{"compound": "monoclinic Fe5Co7Pt2", "space_group": "C2/m", "system": "neutral cobalt-on-iron antisite (CoFe) (next to 8 Co), 28-atom simulation cell, with respect to the elemental phases", "method": "vdW-DF", "remark": "doubtful: it includes the strain energy of another functional's geometry", "energy of formation [eV]": 0.41}
{"compound": "NbCo6Al5", "space_group": "Cmmm", "system": "neutral Co vacancy (next to 7 Al, 6 Co and 1 Nb), 36-atom cell, from the pure elements", "method": "DFT-r2SCAN", "remark": "doubtful: it includes the strain energy of another functional's geometry", "energy of formation [eV]": 1.38}
{"compound": "tetragonal Rh2NiInB", "space_group": "P4/mmm", "system": "neutral vacancy on the indium sublattice (VIn), 30-atom simulation cell, with respect to the elemental phases", "method": "PET-OMAD-S (machine-learned potential)", "energy of formation [eV]": 3.44}
{"compound": "RbNaPtF6", "space_group": "P312", "system": "neutral Ar interstitial, 27-atom cell, from the pure elements", "method": "DFT-r2SCAN", "energy of formation [eV]": 0.46}